Calculated properties

| Formula | Space group | Functional | Result |
|---|---|---|---|
| Co3NiGe4 | Pm, No. 6 | r2SCAN | mass density 8.35 g/cm^3; energy above the lowest-energy combination of other phases 6 meV per atom; atomization energy per atom 4.43 eV atom⁻¹; Fermi-level density of states 0.14 per eV per atom |
| Sr4PdO5 | I4/m, No. 87 | r2SCAN | mass density 5.62 g/cm^3; energy above the lowest-energy combination of other phases 173 meV per atom; atomization energy per atom 4.94 eV atom⁻¹ |